PET-MAD-S 1.6 (machine-learned potential) gives monoclinic Hf2ZrS2Te2Se2 (space group C2/m) (remark: doubtful: it includes the strain energy of another functional's geometry) an energy of mixing from Hf2ZrS2Se4 and Hf2ZrS2Te4 in the C2/m structure of -1.644 meV/atom. PET-MAD-S 1.6 (machine-learned potential) gives monoclinic Hf2ZrS2TeSe3 (space group Cm) (remark: doubtful: it includes the strain energy of another functional's geometry) an energy of mixing from Hf2ZrS2Se4 and Hf2ZrS2Te4 in the C2/m structure of -0.582 meV/atom.